Simulation summary

The F_Al–N_i pair (with F off-center) in cubic Al (space group No. 225) (108-site cell, pair separation 2.72 Å, no common host neighbours, F with 3 and N with 3 Al neighbours) was studied in r2SCAN meta-GGA, where its change in total relaxation volume on association of the two defects equals -1.6 Å^3, its maximum host-atom displacement equals 0.17 Å, its net Bader charge of fluorine equals -1.04 e, its shortest fluorine-aluminum distance equals 1.93 Å, its off-centre shift of fluorine relative to its lattice site equals 1.60 Å and its net Bader charge of nitrogen equals -2.24 e.

Interstitial O paired with Mg substituting for Cu in cubic Cu (space group No. 225) (separated by 4.07 Å, 1 host atom adjacent to both, 6 Cu around O, 108-site supercell) was studied in r2SCAN meta-GGA, where its change in total relaxation volume on association of the two defects equals 0.4 Å^3, its maximum host-atom displacement equals 0.21 Å, its net Bader charge of magnesium equals 1.53 e, its shortest magnesium-copper distance equals 2.51 Å, its off-centre shift of magnesium relative to its lattice site equals 0.03 Å and its net Bader charge of oxygen equals -1.14 e.